Simulation summary

We ran DFT (LDA) on paraelectric SbSI (#62) (+1.2% axial strain in the [010] direction) and found that its electron effective mass is 0.29 m0. We ran DFT (r2SCAN) on trigonal Mo$_{5}$W$_{3}$N$_{8}$ (#156) (+2.4% axial strain in the [0001] direction) and found that its average strain perpendicular to the loading direction is -0.527 %.